Simulation summary

Compound, Space group, Case, Functional, Volume [Å³/atom]
titanium ruthenium oxide TiRuO3, R3c, -, DFT-r2SCAN, 10
ordered Ga0.25Sc0.25Al0.5N, I-4m2, -, optB88-vdW, 10
ordered BaMnRhAs1.5P0.5, C2, 4.5 GPa, DFT-r2SCAN, 19
FeSeO, P2_1/c, -, DFT-r2SCAN, 12
TlHF2, P6_3/mmc, -, DFT-HSE06, 20
La2Mn2CSi2, C2/m, -, DFT-PBEsol, 17
palladium ruthenium silicide PdRuSi2, P4mm, -, DFT-HSE06, 13
CaCuAl4Ge2, R-3m, -, DFT-r2SCAN, 19